With r2SCAN+SOC, we obtain for V2Ir3Sn (space group P4/mmm) a density of states N(E) averaged over approximately E<sub>F</sub> ± 0.2 eV of 0.889 states/eV per atom.
With DFT-r2SCAN, we obtain for D022 TaNi<sub>3</sub> (space group I4/mmm, tetragonal) an electron-phonon resistivity at 300 K of 9.6 micro-ohm cm.
Calculations on orthorhombic CdTa<sub>2</sub>O<sub>6</sub> (space group Imm2, orthorhombic) (on the lattice of ZnTa2O6) with DFT-PBEsol yield an ε<sub>s</sub> of 54.5.
Calculations on trigonal TiSi<sub>2</sub>C<sub>3</sub> (space group P3m1, trigonal) with DFT-PBEsol yield an E<sub>f</sub> of -0.17 eV/atom.
Calculations on tetragonal CaFe<sub>2</sub>Si<sub>2</sub> (space group I4/mmm, tetragonal) with PBEsol+SOC yield a magnetization M of 0.56 μB/atom.
With MACE-MPA-0+D3(BJ) (machine-learned potential), we obtain for cubic PbZn<sub>3</sub>S<sub>4</sub> (space group P-43m, cubic) an average volume per atom of 22.6 A^3/atom.
With DFT (LDA), we obtain for trigonal TiReS<sub>3</sub>Se (space group P3m1, trigonal) (remark: doubtful: it includes the strain energy of another functional's geometry) an E<sub>f</sub> of -0.84 eV/atom.
With DFT-PBEsol, we obtain for trigonal MgCdZn<sub>4</sub>S<sub>6</sub> (space group P3m1, trigonal) an ε<sub>s</sub> of 8.7.
With PBEsol+DMFT, we obtain for hexagonal ScRuGa (space group P-62m, hexagonal) a theoretical energy gap of 0.00 eV.
Calculations on monoclinic Na<sub>2</sub>Pb<sub>2</sub>S<sub>3</sub> (space group C2/m, monoclinic) (+1.5% uniaxial strain along [001]) with DFT-r2SCAN yield a lattice parameter along the a axis of 14.03 Å, a lattice parameter b of 4.296 Å, a unit-cell parameter c of 7.200 Å, a D<sub>calc</sub> of 4.559 g/cm^3, a mean distance to the closest neighbouring atom of 2.688 Å and a shortest S–neighbor distance in the first coordination shell of 2.674 Å.
With DFT-r2SCAN, we obtain for tetragonal Cs<sub>2</sub>SeI<sub>4</sub> (space group I4/mmm, tetragonal) (-3% biaxial strain in the (001) plane) a strain along the (001) plane normal of 2.430 %.
Calculations on Hf4C3N (space group Pm-3m) with DFT-r2SCAN yield a density of states N(E) averaged over approximately E<sub>F</sub> ± 0.2 eV of 0.165 states/eV per atom.
With SCAN, we obtain for tetragonal In<sub>2</sub>AlP<sub>2</sub>As (space group I-4m2, tetragonal) (at 3 GPa) a theoretical E<sub>g</sub> (direct) of 1.479 eV.
With r2SCAN+D3(BJ), we obtain for Cs4Li4Te3S (space group I4mm) (remark: doubtful: it includes the strain energy of another functional's geometry) an E<sub>f</sub> of -1.30 eV/atom.
Calculations on rhombohedral HfZrCS (space group R3m, rhombohedral) with GAM yield an E<sub>f</sub> of -0.79 eV/atom.
Calculations on orthorhombic Ag<sub>2</sub>PbSe<sub>2</sub>Te (space group Cmc2<sub>1</sub>, orthorhombic) with PET-OMat-S (machine-learned potential) yield a min. optical phonon freq. at Γ (imag. as negative) of 21.87 1/cm.
With DFT-PBEsol, we obtain for cubic Y<sub>2</sub>CuAu (space group Fm-3m, cubic) a lattice parameter along the a axis of 6.990 Å, a D<sub>calc</sub> of 8.524 g/cm^3 and a mean distance to the closest neighbouring atom of 3.027 Å.
With DFT-PBEsol, we obtain for Ti4WRu3 (space group P4/mmm) an E<sub>f</sub> of -0.56 eV/atom.
Calculations on monoclinic MgCdZn<sub>2</sub>Te<sub>2</sub>Se<sub>2</sub> (space group C2, monoclinic) with PBEsol+D3(BJ) (remark: doubtful: it includes the strain energy of another functional's geometry) yield an E<sub>f</sub> of -0.53 eV/atom.
With GFN1-xTB (tight binding), we obtain for CuPt-type InAlP<sub>2</sub> (-1% biaxial strain in the (0001) plane) a min. optical phonon freq. at Γ (imag. as negative) of 50.20 1/cm.
Calculations on tetragonal Ta<sub>2</sub>V<sub>2</sub>GeSi (space group P4mm, tetragonal) with DFT-PBEsol yield an average volume per atom of 14.6 A^3/atom.
Calculations on Hf2TiRu3Fe3Ge3 (space group Imm2) with DFT-r2SCAN yield an average volume per atom of 13.7 A^3/atom.
With DFT-PBEsol, we obtain for orthorhombic Ti<sub>3</sub>WN<sub>2</sub> (space group Imm2, orthorhombic) an E<sub>f</sub> of -1.17 eV/atom.
With DFT-PBEsol, we obtain for hexagonal AgHfZn<sub>4</sub> (space group P6/mmm, hexagonal) an elastic stiffness coefficient c<sub>33</sub> of 180.4 GPa, an elastic stiffness coefficient c<sub>44</sub> of 33.40 GPa, an isotropically averaged Drude plasma energy of 5.689 eV, a ħω_p,ab of 5.048 eV, a c-axis unscreened plasma energy of 6.793 eV and a directionally averaged resistivity–mean free path product of 11.32 10⁻¹⁶ Ω m².